Computed values

Compound  Symmetry  Case  Method  Energy difference ΔE with respect to the unstrained lattice [meV per atom]  Average in-plane stress (tensile positive) [GPa]
GaInO3  No. 148  +2.4% biaxial strain parallel to (0001)  DFT-PBE  13.67  7.884
ZrHfCN  No. 160  -2.4% biaxial strain parallel to (0001)  MACE-MPA-0 (machine-learned potential)  26.31  -14.74